First-principles data

a Ge dangling bond (backed by two Si and one Ge) near the interface of SiO2 on relaxed Si0.75Ge0.25(001), 1.4 Å into the Si0.75Ge0.25 from interface 1, total charge 0, reaction: Ge• + H2O → Ge-OH + H
functional: RPBE
remark: one path at one site in one model; the released atom ends up bonded, not free; the products have a lower arrangement; not checked against measurements
energy of the final state with respect to the neutral dangling bond plus free H2O: 1.69 eV

N3≡Ga• dangling bond near the SiO2/Al0.25Ga0.75N polar-face interfaces, 0.6 Å into the Al0.25Ga0.75N from interface 1, the metal face, (0001), of Al0.25Ga0.75N against SiO2, total charge 0, reaction: among the atoms of Ga• + H2O, a step that breaks Ga-O and O-H and forms Al-O, Ga-H, Ga-O and Ga-O
functional: r2SCAN+rVV10
remark: one path at one site in one model; may include a change elsewhere in the stack; the products have a lower arrangement; not checked against measurements
energy of the final state with respect to the neutral dangling bond plus free H2O: -0.18 eV